First-principles data

Lu4BiO4Br (P-1) / DFT (r2SCAN) / average volume per atom: 18 A^3/atom
SmPd5Al (P4/mmm) / DFT-PBE / average volume per atom: 18 A^3/atom